DFT results

Task: estimate the B3LYP-D4/C-PCM with 12 explicit outer waters result for aqueous [Zn(H2NSO3)(H2O)5]⁺ (octahedral, singlet, ligand bound by 1 amide N; ligand, in any protonation state: sulfamate) (remark: a structure keeps a stray imaginary mode).
Answer: mean bond length from Zn to the ligand's amide N 2.226 Å, average Zn–OH₂ bond length 2.146 Å, n_HB donated to outer-shell waters 10 and number of H-bonds accepted by the solute from the outer waters 4